Relaxed structures from a DFT study of interstitial Ga at the Frank partial of interstitial type in Si (Fd-3m)

They can include metastable forms and reference structures, such as a clean host or a free molecule. Learned potentials proposed many of the starting structures, and made any amorphous part.

The defect in the dipole's cell (GaSi624, charge +1), relaxed in r2SCAN:
625
Lattice="20.0514 -20.3168 -0.0005 20.2121 20.3168 -0.0013 0 0 15.3992" pbc="T T T"
Si 25.356 -12.394 0.02
Si 18.643 -9.76 0.018
Si 14.112 -9.166 0.004
Si 20.891 -9.012 0.039
Si 14.129 -6.773 0.043
Si 25.557 6.788 0.043
Si 18.796 9.021 0.038
Si 25.577 9.18 0.003
Si 21.044 9.77 0.017
Si 14.338 12.404 0.017
Si 25.366 -10.051 0.058
Si 27.652 -9.524 0.102
Si 27.64 -7.143 0.116
Si 20.911 -6.661 0.079
Si 29.916 -6.6 0.122
Si 23.189 -5.975 0.099
Si 16.363 -5.899 0.068
Si 23.219 -3.599 0.137
Si 16.375 -3.519 0.119
Si 11.796 -2.812 0.12
Si 18.652 -2.738 0.129
Si 21.03 2.751 0.13
Si 27.888 2.828 0.127
Si 23.308 3.533 0.12
Si 16.448 3.605 0.141
Si 23.323 5.913 0.068
Si 16.492 5.981 0.1
Si 9.775 6.563 0.132
Si 18.77 6.67 0.079
Si 12.04 7.143 0.119
Si 12.037 9.524 0.101
Si 14.32 10.059 0.057
Si 29.89 -4.206 0.157
Si 25.499 -2.888 0.158
Si 18.704 -0.366 0.194
Si 20.979 0.379 0.194
Si 14.162 2.896 0.168
Si 9.758 4.166 0.177
Si 25.504 -0.466 0.279
Si 14.172 0.474 0.28
Si 11.913 -0.295 0.425
Si 27.762 0.304 0.425
Si 8.305 -1.339 1.472
Si 31.389 1.35 1.487
Ga 30.974 -1.946 1.561
Si 6.018 -1.136 1.596
Si 33.809 -1.098 1.638
Si 33.681 1.16 1.606
Si 19.753 -19.146 1.747
Si 35.902 -1.953 1.735
Si 5.958 1.126 1.655
Si 3.849 1.957 1.737
Si 37.819 1.982 1.729
Si 22.097 18.349 1.73
Si 19.952 19.16 1.746
Si 17.563 -15.994 1.835
Si 6.387 -4.769 1.839
Si 8.504 -3.635 1.839
Si 31.192 3.656 1.839
Si 33.311 4.785 1.837
Si 19.94 15.214 1.85
Si 22.134 16.007 1.833
Si 24.12 -16.06 1.868
Si 19.757 -15.204 1.853
Si 26.441 -13.25 1.945
Si 13.079 -13.206 1.867
Si 19.75 -12.874 1.897
Si 15.263 -12.231 1.888
Si 21.984 -12.148 1.919
Si 15.269 -9.874 1.926
Si 10.806 -9.575 1.892
Si 17.497 -9.018 1.947
Si 10.853 -7.196 1.888
Si 33.327 -4.717 1.884
Si 35.629 -4.246 1.857
Si 6.363 4.741 1.897
Si 28.836 7.21 1.889
Si 22.192 9.031 1.945
Si 28.884 9.59 1.891
Si 24.42 9.888 1.924
Si 17.706 12.154 1.916
Si 24.43 12.245 1.885
Si 19.94 12.883 1.894
Si 26.613 13.222 1.865
Si 13.25 13.267 1.94
Si 28.737 -10.438 2.031
Si 21.999 -9.815 1.961
Si 24.273 -9.194 1.986
Si 31.002 -7.498 2.043
Si 24.283 -6.835 2.022
Si 17.512 -6.657 1.989
Si 26.561 -6.231 2.048
Si 12.973 -6.032 1.971
Si 19.773 -5.882 2.008
Si 12.963 -3.595 2.035
Si 26.72 3.614 2.039
Si 19.912 5.894 2.007
Si 26.714 6.05 1.972
Si 13.106 6.209 2.047
Si 22.173 6.67 1.989
Si 15.385 6.829 2.021
Si 8.693 7.498 2.042
Si 15.408 9.192 1.984
Si 17.683 9.819 1.959
Si 10.954 10.44 2.031
Si 26.509 -3.83 2.094
Si 19.802 -3.518 2.051
Si 22.087 -2.787 2.07
Si 15.222 -2.736 2.05
Si 22.118 -0.411 2.127
Si 17.566 0.423 2.126
Si 17.591 2.799 2.068
Si 24.461 2.751 2.053
Si 10.791 3.158 2.136
Si 19.878 3.531 2.05
Si 13.069 3.802 2.083
Si 28.772 -3.222 2.163
Si 15.3 -0.34 2.178
Si 24.384 0.356 2.179
Si 10.879 0.72 2.424
Si 28.733 -0.709 2.46
Si 8.83 -0.069 3.334
Si 30.838 0.125 3.387
Si 5.043 -1.928 3.543
Si 34.667 1.948 3.549
Si 32.585 -1.555 3.581
Si 2.889 -1.158 3.645
Si 36.82 1.175 3.647
Si 7.157 1.597 3.574
Si 20.765 -18.341 3.677
Si 36.866 -1.137 3.668
Si 2.85 1.155 3.661
Si 18.947 18.353 3.679
Si 20.834 -15.999 3.773
Si 23.05 -15.261 3.796
Si 16.47 -15.226 3.766
Si 16.429 -12.904 3.809
Si 23.077 -12.948 3.841
Si 18.642 -12.098 3.826
Si 11.952 -10.232 3.817
Si 9.705 -6.542 3.802
Si 5.184 -4.217 3.755
Si 9.726 -4.152 3.787
Si 32.245 -3.853 3.81
Si 7.446 3.882 3.819
Si 29.969 4.167 3.792
Si 34.512 4.237 3.755
Si 29.987 6.558 3.803
Si 32.121 7.72 3.796
Si 27.737 10.247 3.816
Si 21.051 12.111 3.823
Si 27.783 12.612 3.794
Si 23.263 12.919 3.806
Si 16.615 12.958 3.837
Si 23.228 15.24 3.763
Si 16.644 15.271 3.79
Si 18.862 16.012 3.769
Si 25.357 -12.392 3.871
Si 25.369 -10.048 3.909
Si 18.644 -9.758 3.869
Si 14.113 -9.165 3.854
Si 20.892 -9.011 3.89
Si 14.129 -6.773 3.893
Si 20.912 -6.66 3.93
Si 16.363 -5.899 3.918
Si 23.323 5.913 3.918
Si 16.492 5.981 3.949
Si 18.77 6.67 3.929
Si 25.557 6.788 3.894
Si 18.796 9.021 3.887
Si 25.577 9.18 3.853
Si 21.044 9.77 3.867
Si 14.319 10.059 3.905
Si 14.336 12.404 3.865
Si 27.654 -9.519 3.954
Si 27.646 -7.136 3.973
Si 29.914 -6.56 3.98
Si 23.19 -5.973 3.953
Si 29.925 -4.159 4.037
Si 23.214 -3.596 4
Si 16.375 -3.519 3.969
Si 25.491 -2.882 4.041
Si 11.797 -2.812 3.97
Si 18.651 -2.738 3.98
Si 18.704 -0.366 4.043
Si 20.979 0.379 4.044
Si 21.03 2.751 3.98
Si 14.163 2.895 4.018
Si 27.886 2.851 3.981
Si 23.307 3.533 3.971
Si 16.448 3.605 3.99
Si 9.758 4.166 4.027
Si 9.775 6.563 3.982
Si 12.04 7.143 3.969
Si 12.037 9.525 3.953
Si 25.505 -0.459 4.136
Si 14.173 0.474 4.13
Si 11.913 -0.295 4.275
Si 27.755 0.348 4.322
Si 8.307 -1.339 5.321
Si 6.02 -1.136 5.445
Si 31.407 1.381 5.372
Si 33.761 -1.095 5.542
Si 5.958 1.125 5.504
Si 33.693 1.164 5.454
Si 19.757 -19.146 5.598
Si 35.862 -1.949 5.586
Si 3.849 1.957 5.587
Si 37.824 1.984 5.582
Si 22.1 18.348 5.58
Si 19.956 19.16 5.598
Si 24.12 -16.06 5.718
Si 17.564 -15.991 5.685
Si 19.759 -15.201 5.703
Si 13.081 -13.2 5.719
Si 19.754 -12.87 5.747
Si 15.264 -12.228 5.738
Si 10.805 -9.575 5.741
Si 10.853 -7.196 5.737
Si 6.388 -4.77 5.689
Si 33.329 -4.728 5.741
Si 35.626 -4.247 5.712
Si 8.504 -3.636 5.689
Si 31.19 3.676 5.704
Si 6.364 4.74 5.747
Si 33.313 4.793 5.692
Si 28.836 7.212 5.739
Si 28.884 9.591 5.74
Si 24.431 12.245 5.735
Si 19.94 12.883 5.744
Si 26.613 13.221 5.715
Si 19.939 15.214 5.698
Si 22.133 16.007 5.682
Si 26.441 -13.251 5.795
Si 21.988 -12.143 5.769
Si 15.269 -9.872 5.776
Si 22.006 -9.808 5.811
Si 24.282 -9.182 5.836
Si 17.497 -9.017 5.797
Si 17.512 -6.656 5.839
Si 12.973 -6.032 5.821
Si 26.713 6.054 5.825
Si 22.173 6.67 5.839
Si 22.192 9.031 5.795
Si 15.408 9.193 5.832
Si 17.683 9.819 5.809
Si 24.42 9.888 5.775
Si 17.706 12.154 5.765
Si 13.248 13.261 5.788
Si 28.737 -10.439 5.882
Si 30.998 -7.491 5.891
Si 24.299 -6.819 5.873
Si 26.579 -6.2 5.9
Si 19.773 -5.882 5.859
Si 26.608 -3.792 5.939
Si 12.963 -3.595 5.885
Si 19.798 -3.518 5.904
Si 22.081 -2.786 5.927
Si 15.222 -2.736 5.901
Si 17.591 2.799 5.918
Si 24.46 2.752 5.904
Si 19.878 3.53 5.901
Si 26.718 3.62 5.897
Si 13.069 3.801 5.933
Si 19.912 5.894 5.857
Si 13.106 6.209 5.897
Si 15.385 6.829 5.87
Si 8.693 7.498 5.891
Si 10.952 10.445 5.88
Si 28.884 -3.14 5.992
Si 22.115 -0.41 5.978
Si 15.301 -0.34 6.028
Si 17.566 0.423 5.976
Si 24.38 0.357 6.036
Si 10.791 3.158 5.986
Si 28.809 -0.701 6.293
Si 10.878 0.72 6.274
Si 8.829 -0.069 7.184
Si 30.859 0.082 7.201
Si 5.047 -1.928 7.392
Si 32.528 -1.586 7.425
Si 7.157 1.596 7.424
Si 34.67 1.952 7.4
Si 20.768 -18.34 7.527
Si 2.894 -1.158 7.493
Si 36.858 -1.141 7.51
Si 2.853 1.155 7.511
Si 36.82 1.172 7.495
Si 18.943 18.353 7.524
Si 20.835 -15.998 7.623
Si 23.051 -15.261 7.646
Si 16.472 -15.223 7.617
Si 5.185 -4.218 7.604
Si 9.726 -4.152 7.637
Si 29.958 4.176 7.648
Si 34.515 4.24 7.607
Si 32.119 7.723 7.647
Si 27.783 12.611 7.645
Si 23.229 15.24 7.612
Si 16.647 15.272 7.64
Si 18.864 16.011 7.619
Si 16.431 -12.902 7.659
Si 23.078 -12.947 7.691
Si 25.357 -12.391 7.72
Si 18.644 -12.096 7.676
Si 11.951 -10.231 7.668
Si 18.646 -9.756 7.718
Si 14.112 -9.164 7.704
Si 20.894 -9.008 7.739
Si 14.129 -6.772 7.743
Si 9.705 -6.542 7.652
Si 32.242 -3.872 7.661
Si 7.446 3.882 7.669
Si 29.983 6.564 7.657
Si 25.556 6.79 7.747
Si 18.796 9.02 7.736
Si 25.576 9.181 7.704
Si 21.044 9.77 7.716
Si 27.738 10.247 7.667
Si 21.051 12.11 7.672
Si 14.335 12.402 7.714
Si 23.264 12.918 7.656
Si 16.615 12.958 7.686
Si 25.37 -10.048 7.759
Si 27.654 -9.518 7.802
Si 27.649 -7.136 7.819
Si 20.916 -6.658 7.78
Si 29.912 -6.554 7.829
Si 23.194 -5.969 7.801
Si 16.362 -5.899 7.768
Si 23.233 -3.594 7.843
Si 16.373 -3.519 7.819
Si 11.796 -2.813 7.82
Si 18.649 -2.737 7.832
Si 21.03 2.752 7.83
Si 27.89 2.832 7.827
Si 23.307 3.534 7.822
Si 16.448 3.605 7.84
Si 23.323 5.914 7.768
Si 16.492 5.981 7.798
Si 9.775 6.563 7.831
Si 18.77 6.67 7.778
Si 12.039 7.144 7.818
Si 12.036 9.526 7.801
Si 14.319 10.058 7.755
Si 29.929 -4.156 7.874
Si 25.519 -2.882 7.873
Si 18.704 -0.365 7.894
Si 20.979 0.38 7.896
Si 14.162 2.895 7.867
Si 9.757 4.166 7.876
Si 25.511 -0.461 7.986
Si 14.172 0.474 7.979
Si 11.913 -0.295 8.124
Si 27.768 0.313 8.138
Si 8.307 -1.339 9.172
Si 31.394 1.36 9.177
Si 6.02 -1.136 9.296
Si 33.749 -1.109 9.335
Si 33.682 1.152 9.293
Si 19.758 -19.146 9.447
Si 35.855 -1.948 9.43
Si 5.958 1.125 9.355
Si 3.849 1.957 9.438
Si 37.825 1.984 9.429
Si 22.104 18.348 9.426
Si 19.96 19.16 9.439
Si 17.566 -15.992 9.534
Si 6.387 -4.77 9.539
Si 8.504 -3.636 9.539
Si 31.189 3.655 9.542
Si 33.306 4.789 9.538
Si 19.942 15.213 9.546
Si 22.136 16.007 9.53
Si 24.12 -16.06 9.568
Si 19.76 -15.201 9.553
Si 26.441 -13.251 9.644
Si 13.079 -13.203 9.568
Si 19.754 -12.87 9.597
Si 15.263 -12.229 9.588
Si 21.988 -12.143 9.619
Si 15.269 -9.872 9.625
Si 10.805 -9.575 9.592
Si 17.498 -9.017 9.647
Si 10.852 -7.196 9.588
Si 33.332 -4.734 9.583
Si 35.627 -4.247 9.56
Si 6.364 4.74 9.597
Si 28.834 7.213 9.592
Si 22.192 9.031 9.645
Si 28.883 9.592 9.593
Si 24.42 9.889 9.625
Si 17.707 12.153 9.613
Si 24.43 12.245 9.585
Si 19.941 12.882 9.593
Si 26.613 13.221 9.565
Si 13.249 13.258 9.638
Si 28.737 -10.439 9.73
Si 22.007 -9.808 9.661
Si 24.282 -9.181 9.685
Si 30.998 -7.492 9.736
Si 24.301 -6.818 9.722
Si 17.513 -6.656 9.688
Si 26.581 -6.2 9.747
Si 12.973 -6.032 9.671
Si 19.774 -5.881 9.708
Si 12.962 -3.595 9.735
Si 26.722 3.611 9.742
Si 19.911 5.894 9.707
Si 26.714 6.048 9.674
Si 13.106 6.207 9.745
Si 22.173 6.67 9.689
Si 15.385 6.828 9.72
Si 8.693 7.498 9.741
Si 15.408 9.191 9.681
Si 17.683 9.818 9.658
Si 10.952 10.445 9.728
Si 26.616 -3.792 9.785
Si 19.804 -3.518 9.75
Si 28.894 -3.147 9.836
Si 22.09 -2.786 9.77
Si 15.22 -2.736 9.751
Si 22.12 -0.41 9.828
Si 17.565 0.423 9.825
Si 17.59 2.8 9.768
Si 24.463 2.75 9.754
Si 10.791 3.157 9.836
Si 19.878 3.531 9.751
Si 13.069 3.801 9.782
Si 15.299 -0.34 9.877
Si 24.386 0.355 9.883
Si 28.809 -0.708 10.131
Si 10.878 0.72 10.124
Si 8.829 -0.069 11.034
Si 30.865 0.078 11.027
Si 5.045 -1.928 11.242
Si 32.533 -1.592 11.236
Si 34.667 1.952 11.234
Si 2.891 -1.158 11.343
Si 36.873 -1.141 11.343
Si 36.818 1.173 11.341
Si 7.157 1.596 11.274
Si 20.766 -18.341 11.378
Si 2.851 1.155 11.362
Si 18.955 18.352 11.366
Si 20.835 -15.999 11.473
Si 23.051 -15.261 11.495
Si 16.471 -15.223 11.464
Si 16.431 -12.903 11.508
Si 23.078 -12.948 11.541
Si 18.643 -12.097 11.525
Si 11.951 -10.233 11.518
Si 9.704 -6.542 11.503
Si 5.184 -4.218 11.454
Si 9.726 -4.152 11.487
Si 32.244 -3.873 11.5
Si 7.446 3.882 11.518
Si 29.964 4.164 11.49
Si 34.514 4.239 11.45
Si 29.986 6.556 11.505
Si 32.119 7.72 11.496
Si 27.737 10.248 11.518
Si 21.051 12.111 11.522
Si 27.783 12.612 11.495
Si 23.263 12.919 11.506
Si 16.617 12.956 11.535
Si 23.229 15.24 11.462
Si 16.654 15.269 11.483
Si 18.869 16.011 11.466
Si 25.357 -12.392 11.569
Si 25.369 -10.048 11.608
Si 18.645 -9.757 11.568
Si 14.112 -9.165 11.553
Si 20.894 -9.009 11.589
Si 14.129 -6.773 11.592
Si 20.915 -6.659 11.629
Si 23.194 -5.97 11.649
Si 16.362 -5.899 11.617
Si 23.323 5.913 11.618
Si 16.491 5.982 11.649
Si 18.77 6.67 11.629
Si 25.557 6.787 11.595
Si 18.796 9.021 11.587
Si 25.577 9.18 11.554
Si 12.037 9.522 11.647
Si 21.044 9.77 11.567
Si 14.32 10.055 11.605
Si 14.338 12.398 11.56
Si 27.654 -9.52 11.651
Si 27.649 -7.138 11.666
Si 29.913 -6.559 11.676
Si 29.934 -4.162 11.721
Si 23.232 -3.594 11.69
Si 16.374 -3.519 11.668
Si 25.517 -2.884 11.716
Si 11.796 -2.812 11.67
Si 18.65 -2.738 11.678
Si 18.703 -0.366 11.742
Si 20.978 0.379 11.743
Si 21.03 2.751 11.68
Si 27.893 2.826 11.676
Si 14.162 2.895 11.717
Si 23.308 3.533 11.671
Si 16.448 3.606 11.69
Si 9.757 4.165 11.726
Si 9.775 6.562 11.68
Si 12.04 7.141 11.667
Si 25.517 -0.464 11.836
Si 14.172 0.474 11.83
Si 11.913 -0.295 11.975
Si 27.78 0.306 11.986
Si 8.305 -1.339 13.022
Si 31.401 1.353 13.003
Si 6.018 -1.136 13.146
Si 33.807 -1.101 13.1
Si 33.688 1.159 13.134
Si 5.958 1.125 13.204
Si 19.753 -19.146 13.297
Si 35.896 -1.956 13.27
Si 3.849 1.957 13.287
Si 37.818 1.983 13.279
Si 22.101 18.349 13.277
Si 19.956 19.16 13.29
Si 24.12 -16.061 13.418
Si 17.564 -15.993 13.383
Si 19.759 -15.202 13.402
Si 13.078 -13.207 13.417
Si 19.753 -12.871 13.446
Si 15.262 -12.232 13.437
Si 10.805 -9.576 13.442
Si 10.853 -7.196 13.438
Si 6.387 -4.769 13.389
Si 33.348 -4.738 13.408
Si 35.641 -4.25 13.406
Si 8.504 -3.635 13.389
Si 31.191 3.649 13.391
Si 6.363 4.74 13.447
Si 33.309 4.783 13.386
Si 28.836 7.209 13.439
Si 28.884 9.589 13.441
Si 24.43 12.245 13.435
Si 19.941 12.883 13.443
Si 26.612 13.222 13.415
Si 19.941 15.214 13.398
Si 22.135 16.007 13.381
Si 26.441 -13.251 13.493
Si 21.987 -12.144 13.468
Si 15.268 -9.874 13.475
Si 22.005 -9.809 13.51
Si 24.281 -9.183 13.534
Si 17.496 -9.019 13.496
Si 17.511 -6.657 13.538
Si 12.973 -6.032 13.521
Si 26.715 6.047 13.523
Si 22.173 6.67 13.538
Si 22.192 9.031 13.495
Si 15.408 9.193 13.533
Si 17.683 9.818 13.509
Si 24.419 9.888 13.474
Si 17.707 12.153 13.464
Si 13.253 13.253 13.486
Si 28.737 -10.44 13.579
Si 31.004 -7.505 13.575
Si 24.299 -6.82 13.57
Si 26.58 -6.203 13.593
Si 19.773 -5.883 13.556
Si 26.605 -3.795 13.629
Si 12.963 -3.595 13.585
Si 19.8 -3.519 13.598
Si 22.085 -2.787 13.615
Si 15.222 -2.736 13.6
Si 24.462 2.749 13.602
Si 17.591 2.8 13.618
Si 19.878 3.531 13.6
Si 26.722 3.608 13.588
Si 13.069 3.801 13.633
Si 19.911 5.894 13.557
Si 13.106 6.209 13.596
Si 15.385 6.829 13.571
Si 8.693 7.497 13.59
Si 10.955 10.435 13.575
Si 28.885 -3.151 13.676
Si 22.115 -0.411 13.675
Si 15.3 -0.34 13.727
Si 17.566 0.423 13.675
Si 24.38 0.353 13.726
Si 10.791 3.158 13.686
Si 28.831 -0.715 13.99
Si 10.878 0.72 13.974
Si 8.829 -0.069 14.884
Si 30.907 0.065 14.877
Si 32.661 -1.583 15.041
Si 5.043 -1.927 15.093
Si 7.157 1.596 15.124
Si 34.654 1.942 15.091
Si 20.765 -18.342 15.226
Si 2.889 -1.158 15.194
Si 36.869 -1.138 15.2
Si 2.85 1.155 15.211
Si 36.811 1.174 15.193
Si 18.95 18.354 15.22
Si 20.833 -16 15.322
Si 23.05 -15.262 15.345
Si 16.47 -15.228 15.314
Si 5.184 -4.217 15.304
Si 9.726 -4.152 15.337
Si 32.24 -3.883 15.331
Si 29.962 4.162 15.339
Si 34.513 4.232 15.301
Si 32.12 7.718 15.345
Si 27.783 12.612 15.345
Si 23.228 15.241 15.313
Si 16.651 15.27 15.338
Si 18.866 16.012 15.318
Si 16.429 -12.906 15.358
Si 23.076 -12.949 15.39
Si 18.641 -12.1 15.375
Si 11.952 -10.233 15.367
Si 9.704 -6.542 15.352
Si 7.446 3.882 15.368
Si 29.985 6.555 15.354
Si 27.737 10.247 15.366
Si 21.051 12.111 15.373
Si 23.263 12.919 15.356
Si 16.618 12.957 15.386
